According to r2SCAN, Cl at the Σ3 (112)[1-10] symmetric tilt grain boundary in bcc W (most stable site, one solute atom per 0.74 nm²) has a minimum Cl-W distance from the solute of 2.38 Å, a QTAIM charge of the Cl solute of -0.79 e and a Voronoi volume of the Cl solute of 16.3 Å³.